DFT results

r²SCANh run on Y4Ta12O35Se [#1], spin-restricted finished: cell volume per atom = 12.5 A^3/atom
r²SCAN+rVV10 run on BaMgTe2 [#166] finished: cell volume per atom = 33.9 A^3/atom
r2SCAN run on Li15CrO8 [#8] finished: cell volume per atom = 8.1 A^3/atom
r2SCAN run on SrBeSbH [#156] finished: cell volume per atom = 19.2 A^3/atom